DFT results

| Crystal | Symmetry | System | Theory | Result |
|---|---|---|---|---|
| MoW<sub>2</sub>Ta<sub>2</sub> | Fmm2 | -2.4% strain along [001], no Poisson relaxation | rev-vdW-DF2 | electronic density of states near the Fermi level (within about 0.2 eV) 0.538 states/eV per atom; strain energy 12.28 meV per atom; uniaxial stress (tension positive) -10.20 GPa |
| AlBNP | Pmm2 | - | PBE+D3(BJ) | electronic density of states near the Fermi level (within about 0.2 eV) 0.158 states/eV per atom; mean carrier speed at the Fermi energy 8.448 10⁵ m/s |
| ordered TiGa<sub>0.5</sub>Al<sub>0.5</sub> | P4/mmm | +2.25% equibiaxial strain in (001) | DFT (LDA) | electronic density of states near the Fermi level (within about 0.2 eV) 0.788 states/eV per atom; strain energy 9.046 meV per atom; half-trace of the in-plane stress tensor (compression negative) 3.851 GPa |
| monoclinic WP<sub>2</sub> | - | - | r²SCAN+rVV10 | electronic density of states near the Fermi level (within about 0.2 eV) 0.268 states/eV per atom |
| ReMoV<sub>2</sub>S<sub>8</sub> | - | isolated sheet, uniaxial ΔL/L<sub>0</sub> = +3% along the in-plane direction orthogonal to a shortest lattice vector | DFT-PBEsol | electronic density of states near the Fermi level (within about 0.2 eV) 0.330 states/eV per atom |
| PbGe | I-4m2 | - | DFT-PBE | electronic density of states near the Fermi level (within about 0.2 eV) 0.474 states/eV per atom; mean carrier speed at the Fermi energy 12.27 10⁵ m/s |
| SbGaAlP<sub>3</sub> | P3m1 | - | DFT-PBEsol | electronic density of states near the Fermi level (within about 0.2 eV) 0.311 states/eV per atom |
| NiPd | R-3m | uniaxial strain ∥ [11-20]: -0.5% | WC | electronic density of states near the Fermi level (within about 0.2 eV) 1.672 states/eV per atom; mean carrier speed at the Fermi energy 2.760 10⁵ m/s; spin polarisation near the Fermi level -79.41 %; largest atomic spin magnetic moment 0.811 μB |
| PdPt<sub>3</sub>GeSi<sub>3</sub> | Pm | +3% equibiaxial strain in (100) | optB88-vdW | electronic density of states near the Fermi level (within about 0.2 eV) 0.314 states/eV per atom; strain energy 17.80 meV per atom; half-trace of the in-plane stress tensor (compression negative) 5.927 GPa |
| Mg5LaY4 | P4/mmm | - | DFT-PBE | electronic density of states near the Fermi level (within about 0.2 eV) 1.238 states/eV per atom |
| NbTa<sub>2</sub>N<sub>3</sub> | P-6 | -3.6% equibiaxial strain in (0001) | DFT-PBE | electronic density of states near the Fermi level (within about 0.2 eV) 0.106 states/eV per atom; strain energy 63.54 meV per atom; half-trace of the in-plane stress tensor (compression negative) -25.47 GPa |
| FeMgClBr<sub>3</sub> | - | isolated sheet, +4% in-plane uniaxial strain perpendicular to the shortest lattice vector, other dimensions fixed | DFT-PBEsol | electronic density of states near the Fermi level (within about 0.2 eV) 0.659 states/eV per atom; spin polarisation near the Fermi level -100 %; largest atomic spin magnetic moment 3.464 μB; strain energy 6.620 meV per atom; uniaxial membrane stress (negative in compression) 1.359 N/m |